| compound | symmetry | case | method | CBO with respect to Si (HSE06) [eV] | hole barrier Φh from Si at the HSE06 level [eV] | minimum band offset relative to silicon (HSE06) [eV] |
|---|---|---|---|---|---|---|
| CdCl₂(101) slab | I4₁/amd | against: Si | band alignment (HSE06, as a correction to r2SCAN+rVV10) | -0.02 | 3.31 | -0.02 |